Calculations on a neutral hydrogen interstitial (H_i) in intermetallic Mg5Sc6Al (Cmmm) (36-site supercell) with HSE12s yield a N(E) within ~0.4 eV of E_F of 0.686 states/eV per atom.

With HSEsol+SOC, we obtain for barium zinc germanide (Ba3Zn4Ge2) (C2/m) a N(E) within ~0.4 eV of E_F of 0.463 states/eV per atom.

Calculations on Nb2NiS4 (P-1) with DFT (PBEsol) yield a N(E) within ~0.4 eV of E_F of 0.654 states/eV per atom.

Calculations on niobium oxide (NbO) (Pm-3m) with hybrid DFT (HSE06) yield a N(E) within ~0.4 eV of E_F of 0.264 states/eV per atom.

Calculations on Ni substituting for Pd in Pd2Cu3 (C2/m) (1 in 12) with AM05 yield a N(E) within ~0.4 eV of E_F of 0.490 states/eV per atom.

Calculations on Ir substituting for Ti in L12 TiPt3 (Pm-3m) (1 in 8) with DFT (PBEsol) (remark: doubtful) yield a N(E) within ~0.4 eV of E_F of 0.718 states/eV per atom.

With DFT (r2SCAN), we obtain for a neutral hydrogen interstitial (H_i) in strontium gold aluminum antimonide (Sr2Au3Al4Sb) (P-4m2) (30-site supercell) a N(E) within ~0.4 eV of E_F of 0.363 states/eV per atom.

Calculations on SrRu2IrGa4 (R-3m) with hybrid DFT (HSE06) yield a N(E) within ~0.4 eV of E_F of 0.389 states/eV per atom.